Simulation summary

| Formula | Space group | Method | Remark | Result | lab value |
|---|---|---|---|---|---|
| YSrNa3Se4 | #215 | r²SCAN | - | cell volume per atom 32.3 Å^3/atom | - |
| wurtzite ZnSe | P63mc | r2SCAN+D4 | doubtful: it includes the strain energy of another functional's geometry | ΔEf -0.84 eV atom⁻¹ | ZnSe (zincblende, F-43m): formation enthalpy = -163.2 kJ/mol (300 K) |
| Cs3Sb | P63/mmc | PBE | - | cell volume per atom 55.8 Å^3/atom | - |
| RuFe | #221 | r2SCAN+rVV10 | doubtful | K0 237 GPa | - |